Calculated properties

Task: estimate the ωB97M-V//ωB97X-D3(BJ) result for gaseous WCp(CO)2(NO)⁻ (anion of: dicarbonyl(cyclopentadienyl)(nitrosyl)tungsten).
Answer: ground state multiplicity M 2

Q: What does ωB97M-V//ωB97X-D3(BJ) give for gaseous RuCl3⁻ (anion of: ruthenium trichloride)?
A: The ground state multiplicity M is 5.

Q: What does ωB97M-V//ωB97X-D3(BJ) give for gaseous Mo(NtBu)F2⁺ (cation of: (tert-butylimido)difluoromolybdenum)?
A: The ground state multiplicity M is 2.

Q: What does ωB97M-V//ωB97X-D3(BJ) give for gaseous NbCl (name: niobium monochloride)?
A: The ground state multiplicity M is 5.

Task: estimate the ωB97M-V//ωB97X-D3(BJ) result for gaseous Ru(O2CH)2⁻ (anion of: bis(formato)ruthenium) (remark: a ground state's spin is unsure).
Answer: ground state multiplicity M 2

Task: estimate the ωB97M-V//ωB97X-D3(BJ) result for gaseous RuCpMe⁺ (cation of: (cyclopentadienyl)(methyl)ruthenium).
Answer: ground state multiplicity M 2

Q: What does ωB97M-V//PBE0-D3(BJ) give for gaseous VCp2?
A: The electronic ground-state spin multiplicity is 4.

Task: estimate the ωB97M-V//PBE0-D3(BJ) result for gaseous CoCl2(AsH3).
Answer: electronic ground-state spin multiplicity 4

Task: estimate the ωB97M-V//ωB97X-D3(BJ) result for gaseous RuFCl (name: chlorofluororuthenium).
Answer: ground state multiplicity M 5

Task: estimate the ωB97M-V//ωB97X-D3(BJ) result for gaseous TaHCl⁺ (cation of: chlorohydridotantalum).
Answer: ground state multiplicity M 3

Q: What does ωB97M-V//ωB97X-D3(BJ) give for gaseous W(PF3)3⁺ (cation of: tris(trifluorophosphine)tungsten)?
A: The ground state multiplicity M is 2.

Task: estimate the ωB97M-V//ωB97X-D3(BJ) result for gaseous Si(SiCl3)Cl (name: chloro(trichlorosilyl)silicon).
Answer: ground state multiplicity M 1

Q: What does ωB97M-V//ωB97X-D3(BJ) give for gaseous W(SiH3)Br4?
A: The multiplicity of the most stable spin state is 2.

Task: estimate the ωB97M-V//ωB97X-D3(BJ) result for gaseous HfCp(OMe)2⁻ (anion of: (cyclopentadienyl)dimethoxohafnium) (remark: more diffuse functions might bind the anion more; the ion is at best metastable).
Answer: ground state multiplicity M 1

Task: estimate the ωB97M-V//ωB97X-D3(BJ) result for gaseous NiH⁺ (cation of: nickel monohydride).
Answer: ground state multiplicity M 3

Task: estimate the ωB97M-V//ωB97X-D3(BJ) result for gaseous FeI(CO)2⁺ (cation of: dicarbonyliodoiron).
Answer: ground state multiplicity M 5

Q: What does ωB97M-V//PBE0-D3(BJ) give for gaseous CI3?
A: The electronic ground-state spin multiplicity is 2.

Task: estimate the ωB97M-V//ωB97X-D3(BJ) result for gaseous Mo(NCMe)2⁺ (cation of: bis(acetonitrile)molybdenum).
Answer: ground state multiplicity M 6

Task: estimate the ωB97M-V//PBE0-D3(BJ) result for gaseous Rh(EtCp)(C2H4)2.
Answer: electronic ground-state spin multiplicity 1

Q: What does ωB97M-V//ωB97X-D3(BJ) give for gaseous TaFCl (name: chlorofluorotantalum) (remark: a ground state's spin is unsure)?
A: The ground state multiplicity M is 4.

Q: What does ωB97M-V//ωB97X-D3(BJ) give for gaseous GeN⁺ (cation of: germanium mononitride)?
A: The ground state multiplicity M is 3.

Q: What does ωB97M-V//PBE0-D3(BJ) give for gaseous Ga(acnac) (acnac: 4-methylamino-3-penten-2-onato)?
A: The electronic ground-state spin multiplicity is 1.

Q: What does ωB97M-V//ωB97X-D3(BJ) give for gaseous Zr(SH) (name: (sulfanyl)zirconium) (remark: a ground state's spin is unsure; the neutral has a lower form)?
A: The ground state multiplicity M is 4.

Task: estimate the ωB97M-V//ωB97X-D3(BJ) result for gaseous MoCp2(OMe) (name: bis(cyclopentadienyl)(methoxo)molybdenum).
Answer: ground state multiplicity M 2